Calculated properties

compound & case & method & remark & ω_max of H (harmonic) [cm⁻¹] & net charge on H by Bader partitioning [e] \\
\hline
single hydrogen atom at an oxygen vacancy site in a-InGaZnO4 & charge: +1, H–In bonds: 1.86 Å and 1.88 Å, nearest O to H: 2.63 Å & DFT (r2SCAN) & a learned potential made the glass; this method's wavenumbers just missed their lab check & 1645 & -0.45 \\